DFT results

InGaZnO4 in a low-density amorphous state at 5.24 g/cm³, O atom (neighbours Ga at 1.86 Å (which has 3 O), Ga at 1.88 Å (4 O), In at 2.08 Å (5 O); 2.97 Å from the defect) at an O vacancy (charge +1; the missing O was bonded to 2 In and 1 Ga; nearest metals Ga at 1.8 Å, In at 2.3 Å, In at 2.4 Å, Ga at 3.2 Å and In at 3.4 Å) by DFT (r2SCAN) (remark: a learned potential made the glass; this form is never the stable one in HSE06) -> s-orbital spin population in the atom's PAW sphere 0.005 electrons, spin-up minus spin-down p occupancy of the atom's PAW sphere 0.040 electrons